Calculated properties

r2SCAN+D3(BJ) run on BiSBr (space group P21/m) finished: effective mass of electrons = 0.35 m_e
DFT-r2SCAN run on InAl3O4 (space group No. 38) finished: effective mass of electrons = 0.94 m_e
DFT-r2SCAN run on TaTl2SBr5 (space group No. 107) finished: effective mass of electrons = 1.10 m_e
DFT-r2SCAN run on Sn2HfGeO8 (space group No. 65) finished: effective mass of electrons = 0.29 m_e
DFT-r2SCAN run on ScSe2 (space group No. 2), sheet, number of layers: 2 (remark: doubtful) finished: effective mass of electrons = 0.90 m_e
optB88-vdW run on HfCu2Se2Te (space group No. 12) finished: effective mass of electrons = 0.88 m_e
DFT-HSE06 run on GaMg2PN4 (space group No. 31) finished: effective mass of electrons = 0.32 m_e
TASK run on Ti2PbSnO6 (space group No. 107) (remark: doubtful) finished: effective mass of electrons = 1.15 m_e